Computed values

Crystal & Case & Theory & Remark & Result \\
\hline
cleavage of the Ge–Si bond by aqueous F⁻ in the Ge(SiH$_3$)(OH)F-SiH$_3$ cluster model of SiGe & 1 M etchant, 3 more waters treated explicitly, associative channel & ωB97M-V/SMD//B3LYP-D4 & this method missed its lab check; the change with temperature is unreliable; B3LYP-D4 and ωB97M-V disagree, so the saddle may be misplaced; ωB97M-V's barriers for Ge and SiGe are far above those from measured etch rates & Gibbs energy barrier at 80 °C (largest rise from the reactants or any minimum reached first) 137.0 kJ/mol; log10 of the Eyring rate per bond in s⁻¹ (80 °C, 1 mol/L of etchant) -7.4 \\
Si-H bond cleavage in SiH$_2$(GeH$_3$)-H, a SiGe cluster model, by aqueous acid hydrolysis with H$_3$O⁺ & 3 extra explicit H2O, [etchant] = 1 M, direct route, no adduct & ωB97M-V/SMD//B3LYP-D4 & this method missed its lab check; the change with temperature is unreliable; probably too high, as the hydronium must stay beside the bond & Gibbs energy barrier at 80 °C (largest rise from the reactants or any minimum reached first) 142.5 kJ/mol; log10 of the Eyring rate per bond in s⁻¹ (80 °C, 1 mol/L of etchant) -8.2; Gibbs energy barrier at 160 °C (largest rise from the reactants or any minimum reached first) 156.7 kJ/mol; log10 of the Eyring rate per bond in s⁻¹ (160 °C, 1 mol/L of etchant) -5.9 \\
aqueous Si-Br bond hydrolysis in the halogen-etched Si model cluster Si(SiH$_3$)$_3$-Br & associative path, 1 extra explicit water, pure water & ωB97M-V/SMD//B3LYP-D4 & this method missed its lab check; the change with temperature is unreliable; rough, as its top isn't a saddle & Gibbs energy barrier at 80 °C (largest rise from the reactants or any minimum reached first) 73.6 kJ/mol; log10 of the Eyring rate per bond in s⁻¹ (80 °C, in pure water) 2.0; Gibbs energy barrier at 160 °C (largest rise from the reactants or any minimum reached first) 85.1 kJ/mol; log10 of the Eyring rate per bond in s⁻¹ (160 °C, in pure water) 2.7 \\
OH⁻ attack on the Si-C bond of SiH-CH$_2$ at one corner of cage Si$_4$(CH$_2$)$_6$, the remaining corners capped with H, in water (cluster model of SiC) & 3 extra explicit H2O, [etchant] = 1 M, direct route, no adduct & ωB97M-V/SMD//B3LYP-D4 & this method missed its lab check; the change with temperature is unreliable & Gibbs energy barrier at 80 °C (largest rise from the reactants or any minimum reached first) 139.9 kJ/mol; log10 of the Eyring rate per bond in s⁻¹ (80 °C, 1 mol/L of etchant) -7.8 \\
aqueous Si–N bond breaking in Si(NH$_2$)(OH)$_2$–N(SiH$_3$)$_2$ (model cluster for silicon nitride) by the HO$_2$⁻ ion without breaking its O–O bond & 1 M etchant, 3 more waters treated explicitly, associative channel & ωB97M-V/SMD//B3LYP-D4 & this method missed its lab check; the change with temperature is unreliable; ωB97M-V's Si-N barriers are far below those from measured etch rates & Gibbs energy barrier at 80 °C (largest rise from the reactants or any minimum reached first) 55.2 kJ/mol; log10 of the Eyring rate per bond in s⁻¹ (80 °C, 1 mol/L of etchant) 4.7 \\
aqueous Cd(OH)(H$_2$O)$_2$-SeH + HCl reaction (Cd–Se cleavage, CdSe cluster model) & 3 extra explicit H2O, [preassociated etchant] = 1 M, via initial coordination of the entering group to the metal & ωB97M-V/SMD//B3LYP-D4 & this method missed its lab check; the change with temperature is unreliable; the metal has fewer neighbors than in many solids, so may react far more easily than its film; the metal may hold too few waters; ωB97M-V's barriers on metals are below measured ones & Gibbs energy barrier at 80 °C (largest rise from the reactants or any minimum reached first) 47.3 kJ/mol; log10 of the Eyring rate per bond in s⁻¹ (80 °C, 1 mol/L of preassociated etchant) 5.9 \\
wet-etch step in which aqueous OH⁻ breaks the Si-O bond of the SiO$_2$ cluster model SiF$_3$-OSiH$_3$ & with 1 more explicit water and 1 M etchant, adduct-forming associative path & ωB97M-V/SMD//B3LYP-D4 & this method missed its lab check; the change with temperature is unreliable; with so few waters the barrier may be far off & Gibbs energy barrier at 80 °C (largest rise from the reactants or any minimum reached first) 86.8 kJ/mol; log10 of the Eyring rate per bond in s⁻¹ (80 °C, 1 mol/L of etchant) 0.0 \\
wet-etch step in which aqueous OH⁻ breaks the Sc-O bond of the Sc$_2$O$_3$ cluster model Sc(OH)$_2$(H$_2$O)-OSc(OH)$_2$(H$_2$O) & explicit solvation by 3 extra waters, 1 molar etchant, hydrolytic mechanism & ωB97M-V/SMD//B3LYP-D4 & this method missed its lab check; the change with temperature is unreliable; a lower path may exist; the metal has fewer neighbors than in many solids, so may react far more easily than its film; the metal may hold too few waters; ωB97M-V's barriers on metals are below measured ones; forms with a further bridge, which can be much lower, were left out & Gibbs energy barrier at 80 °C (largest rise from the reactants or any minimum reached first) 40.4 kJ/mol \\
the aqueous cleavage of the Al-N bond of AlCl2(H2O)-NHAl(OH)2(H2O) (a cluster model of AlN) by HF with H3O⁺ & 3 further explicit waters, etchant at 1 mol/L, its parts already together, a path on which the metal first binds the new group & ωB97M-V/SMD//B3LYP-D4 & this method missed its lab check; the change with temperature is unreliable; the metal has fewer neighbors than in many solids, so may react far more easily than its film; the metal may hold too few waters; ωB97M-V's barriers on metals are below measured ones; forms with a further bridge, which can be much lower, were left out & Gibbs energy barrier at 80 °C (largest rise from the reactants or any minimum reached first) 59.1 kJ/mol; log10 of the Eyring rate per bond in s⁻¹ (80 °C, 1 mol/L of preassociated etchant) 4.1 \\
F⁻-induced Si-Ge bond rupture with NH$_4$⁺ present in the SiH(GeH$_3$)$_2$-GeH$_3$ cluster model of SiGe in aqueous media & explicit solvation by 3 extra waters, 1 molar etchant in preassociated form, associative channel & ωB97M-V/SMD//B3LYP-D4 & this method missed its lab check; the change with temperature is unreliable; ωB97M-V's barriers for Ge and SiGe are far above those from measured etch rates & Gibbs energy barrier at 80 °C (largest rise from the reactants or any minimum reached first) 102.9 kJ/mol; log10 of the Eyring rate per bond in s⁻¹ (80 °C, 1 mol/L of preassociated etchant) -2.4 \\
the aqueous cleavage of the Ti-N bond of Ti(OOH)(OH)2-NHTi(OH)3 (a cluster model of titanium nitride in peroxide) by HCl & 3 further explicit waters, etchant at 1 mol/L, its parts already together, a path on which the metal first binds the new group & ωB97M-V/SMD//B3LYP-D4 & this method missed its lab check; the change with temperature is unreliable; rough, as its top isn't a saddle; the metal has fewer neighbors than in many solids, so may react far more easily than its film; the metal may hold too few waters; ωB97M-V's barriers on metals are below measured ones; forms with a further bridge, which can be much lower, were left out & Gibbs energy barrier at 80 °C (largest rise from the reactants or any minimum reached first) 60.4 kJ/mol; log10 of the Eyring rate per bond in s⁻¹ (80 °C, 1 mol/L of preassociated etchant) 3.9 \\
aqueous hydrolysis of the silicon model compound SiF$_3$-Si(OH)$_3$ at the Si-Si bond & 3 additional explicit water molecules, pure water, associative mechanism & ωB97M-V/SMD//B3LYP-D4 & this method missed its lab check; the change with temperature is unreliable & Gibbs energy barrier at 80 °C (largest rise from the reactants or any minimum reached first) 98.1 kJ/mol; log10 of the Eyring rate per bond in s⁻¹ (80 °C, in pure water) -1.6; Gibbs energy barrier at 160 °C (largest rise from the reactants or any minimum reached first) 113.1 kJ/mol; log10 of the Eyring rate per bond in s⁻¹ (160 °C, in pure water) -0.7 \\
aqueous Si(OH)$_3$-OSi(OH)$_3$ + HF reaction (Si–O cleavage, SiO$_2$ cluster model) & no further explicit solvent waters, etchant at 1 M, associative pathway & ωB97M-V/SMD//B3LYP-D4 & this method missed its lab check; the change with temperature is unreliable & Gibbs energy barrier at 80 °C (largest rise from the reactants or any minimum reached first) 100.8 kJ/mol; log10 of the Eyring rate per bond in s⁻¹ (80 °C, 1 mol/L of etchant) -2.0 \\
cleavage of the Si–N bond in the cluster model Si(OSiH$_3$)$_2$(NH$_2$)–NHSiH$_3$ of silicon oxynitride by HF with H$_3$PO$_4$ in water & explicit solvation by 3 extra waters, 1 molar etchant in preassociated form, associative channel & ωB97M-V/SMD//B3LYP-D4 & this method missed its lab check; the change with temperature is unreliable; probably overstates the barrier, as another protonated group would leave first; ωB97M-V's Si-N barriers are far below those from measured etch rates & Gibbs energy barrier at 80 °C (largest rise from the reactants or any minimum reached first) 70.3 kJ/mol; log10 of the Eyring rate per bond in s⁻¹ (80 °C, 1 mol/L of preassociated etchant) 2.5; Gibbs energy barrier at 160 °C (largest rise from the reactants or any minimum reached first) 69.2 kJ/mol; log10 of the Eyring rate per bond in s⁻¹ (160 °C, 1 mol/L of preassociated etchant) 4.6 \\
H₃O⁺-assisted cleavage of the Nb–N bond in NbO(OH)₂-NHNbO(OH)₂ (a model cluster for the oxidized niobium nitride surface) by HF in water & 3 additional explicit water molecules, 1 M preassociated etchant, incoming ligand binds to the metal first & ωB97M-V/SMD//B3LYP-D4 & this method missed its lab check; the change with temperature is unreliable; the metal has fewer neighbors than in many solids, so may react far more easily than its film; the metal may hold too few waters; ωB97M-V's barriers on metals are below measured ones; forms with a further bridge, which can be much lower, were left out & Gibbs energy barrier at 80 °C (largest rise from the reactants or any minimum reached first) 28.8 kJ/mol; log10 of the Eyring rate per bond in s⁻¹ (80 °C, 1 mol/L of preassociated etchant) 8.6 \\
OH⁻-mediated Si–Si scission of SiH$_3$-SiH$_3$ (a cluster representing silicon) in aqueous medium & 1 M etchant, 4 more waters treated explicitly, associative channel & ωB97M-V/SMD//B3LYP-D4 & this method missed its lab check; the change with temperature is unreliable & Gibbs energy barrier at 80 °C (largest rise from the reactants or any minimum reached first) 52.5 kJ/mol; log10 of the Eyring rate per bond in s⁻¹ (80 °C, 1 mol/L of etchant) 5.1 \\